RPBE on rescaled r²SCAN geometries run on additional O atom in a-W2N, one simulation box, energy maximum along the lowest-barrier percolating route, surrounded by W at 1.94, 1.97 and 1.99 Å, before zero-point correction (remark: not checked against measurements; a cell of the glass isn't fully settled; for H in metallic glasses such barriers are mostly above the measured ones; a learned potential made the glass) finished: activation energy for permeation per atom relative to triplet O2 gas = -0.01 eV, diffusion energy barrier = 2.06 eV
PBEsol on rescaled r²SCAN geometries run on additional F atom in a-Ru50Ta50, avg. over cells, w/o ZPE (remark: not checked against measurements; a saddle's energy may be too low, if the glass itself settled; for H in metallic glasses such barriers are mostly above the measured ones; a learned potential made the glass) finished: activation energy for permeation per atom relative to F2 gas = -0.20 eV, diffusion energy barrier = 1.66 eV